Computed values

PBEsol + Landauer transport gives H at the symmetric Σ3 (111)[1-10] tilt GB in body-centered cubic Mo (interstitial, 5.82 solute atoms per nm²) (remark: the same calculation in r2SCAN missed its lab check on pure metals' clean boundaries) a solute-induced increase in specific grain boundary resistance of 0.126 fΩ m², a specific resistance of 0.895 fΩ m², a ⟨R⟩, average electron reflection probability of 52.8 % and a ballistic Landauer conductance per unit area of 0.5897 ×10¹⁵ S/m².
LAK + Landauer transport gives N at the Σ9 (221)[1-10] symmetric tilt grain boundary in fcc Rh (interstitial, 1.15 solute atoms per nm²) (remark: the same calculation in r2SCAN missed its lab check on pure metals' clean boundaries; may not be converged) a solute-induced increase in specific grain boundary resistance of 0.032 fΩ m², a specific resistance of 0.429 fΩ m², a ⟨R⟩, average electron reflection probability of 49.4 % and a ballistic Landauer conductance per unit area of 1.152 ×10¹⁵ S/m².
LAK + Landauer transport predicts that S at the (10-12)[1-210] symmetric tilt grain boundary in hcp Ru (substituting for Ru, 2.92 solute atoms per nm²) (remark: the same calculation in r2SCAN missed its lab check on pure metals' clean boundaries; may not be converged) has a solute-induced increase in specific grain boundary resistance of 0.078 fΩ m², a specific resistance of 0.629 fΩ m², a ⟨R⟩, average electron reflection probability of 52.3 % and a ballistic Landauer conductance per unit area of 0.8324 ×10¹⁵ S/m².
r2SCAN + Landauer transport gives Al on the Ni site at the Σ3 (111)[1-10] symmetric tilt grain boundary of CsCl-type NiAl (3.52 solute atoms per nm²) (remark: this method missed its lab check on pure metals' clean boundaries; may not be converged) a solute-induced increase in specific grain boundary resistance of 0.222 fΩ m², a specific resistance of 0.921 fΩ m², a ⟨R⟩, average electron reflection probability of 49.9 % and a ballistic Landauer conductance per unit area of 0.5420 ×10¹⁵ S/m².